With r2SCAN+rVV10, we obtain for NiRhBi6 (C2/m, #12) a (ρλ)_max (worst transport axis) of 37.3 ×10⁻¹⁶ Ω m².
Calculations on Y2Sc3 (R-3m) with r²SCAN yield a (ρλ)_max (worst transport axis) of 22.1 ×10⁻¹⁶ Ω m² and a current spin polarisation P of 0.0 %.
Calculations on La2Y3Sn4 (P21/c) with r²SCAN yield a (ρλ)_max (worst transport axis) of 79.5 ×10⁻¹⁶ Ω m².
Calculations on Rb2TlCdBr6 (P21/c, #14) with r2SCAN+rVV10 yield a (ρλ)_max (worst transport axis) of 83.0 ×10⁻¹⁶ Ω m².
With r²SCAN, we obtain for Y3Mg2Ni2 (Cmmm) a (ρλ)_max (worst transport axis) of 35.6 ×10⁻¹⁶ Ω m².
With r2SCAN+rVV10, we obtain for PdPtBi4 (P21/c) a (ρλ)_max (worst transport axis) of 27.5 ×10⁻¹⁶ Ω m².
Calculations on EuZnGeS4 (Fddd, #70) with r²SCAN yield a (ρλ)_max (worst transport axis) of 280 ×10⁻¹⁶ Ω m² and a current spin polarisation P of 2 %.
Calculations on SrMgGa (P4/nmm, #129) with r²SCAN yield a (ρλ)_max (worst transport axis) of 79.3 ×10⁻¹⁶ Ω m².
Calculations on Sr3SnBi4 (Pmn21, #31) with r2SCAN+rVV10 yield a (ρλ)_max (worst transport axis) of 56.6 ×10⁻¹⁶ Ω m².
Calculations on La3Ag2Zn2Si4 (Immm, #71) with r²SCAN yield a (ρλ)_max (worst transport axis) of 54.2 ×10⁻¹⁶ Ω m².
Calculations on Hf4InAlN2 (P-6m2, #187) with r²SCAN yield a (ρλ)_max (worst transport axis) of 31.7 ×10⁻¹⁶ Ω m².
With r²SCAN, we obtain for Pt4CuZn8 (Pmm2, #25) a (ρλ)_max (worst transport axis) of 23.0 ×10⁻¹⁶ Ω m².
With r²SCAN, we obtain for GdUIr2 (P21/m, #11) a (ρλ)_max (worst transport axis) of 21.2 ×10⁻¹⁶ Ω m² and a current spin polarisation P of -42 %.
With r²SCAN, we obtain for Sc4Zn3Al (R-3m, #166) a (ρλ)_max (worst transport axis) of 16.0 ×10⁻¹⁶ Ω m².
Calculations on ScHf2Pt3 (Pmmn, #59) with r²SCAN yield a (ρλ)_max (worst transport axis) of 23.2 ×10⁻¹⁶ Ω m².
Calculations on YScAu4 (P4/mmm) with r²SCAN yield a (ρλ)_max (worst transport axis) of 18.5 ×10⁻¹⁶ Ω m².